AgTlGeF6 in P312; hybrid DFT (HSE06); theoretical bandgap 5.08 eV
L10 AuCu in P4/mmm, +2% uniaxial strain along [110], other dimensions held; DFT-PBEsol (remark: without LO-TO splitting); maximum zone-center phonon frequency (no LO-TO splitting) 194 cm-1